First-principles data

According to r²SCAN+D3(BJ), Sr₃SiO₅ [#130] has a formation energy of -3.28 eV per atom.

At the PET-MAD-S 1.6 (machine-learned potential) level, La3RhAu [Cmcm] shows a formation energy of -0.75 eV per atom.

At the PBEsol level, Hf3Ti4N7 [R-3m] shows a formation energy of -1.87 eV per atom.

According to PBEsol, SrAuCuGe2 [I-4m2] has a formation energy of -0.46 eV per atom.

According to PBEsol, RhPt₂Ni₂Al₅ [#123] has a formation energy of -0.85 eV per atom.

At the SCAN level, ordered Mg₀.₂₅Cd₀.₇₅Se [#215] shows a formation energy of -0.88 eV per atom.

At the PET-MAD-S 1.6 (machine-learned potential) level, Sn₃Ge₂Si₇ [#8] shows a formation energy of 0.11 eV per atom.

According to PBEsol, Mn₃Ni [#139] (remark: doubtful) has a formation energy of -0.03 eV per atom.

According to HSE06, Fe₂MnGeN [#140] (remark: not the ground state; doubtful: it includes the strain energy of another functional's geometry) has a formation energy of 0.26 eV per atom.

According to r²SCAN+D3(BJ)-ATM, tetragonal zircon BiVO₄ [#141] has a formation energy of -2.13 eV per atom.

At the PET-OMAD-S (machine-learned potential) level, CuPdAu₇ [#149] shows a formation energy of -0.03 eV per atom.

According to OFR2, ordered Ga₀.₈Al₀.₂As₀.₂Sb₀.₈ [#160] (remark: doubtful: it includes the strain energy of another functional's geometry) has a formation energy of -0.21 eV per atom.

According to MS-PBEl, Ir₅RhPt₂Al₈ [#69] (remark: doubtful: it includes the strain energy of another functional's geometry) has a formation energy of -1.01 eV per atom.

At the r2SCAN level, ordered Sn₀.₁₂₅Ge₀.₆₈₇₅Si₀.₁₈₇₅ [#6] shows a formation energy of 0.05 eV per atom.

At the PBEsol level, KCrS2 [P-3m1] shows a formation energy of -0.96 eV per atom.

According to PBEsol, Sr₃Si₂As₄ [#15] has a formation energy of -0.83 eV per atom.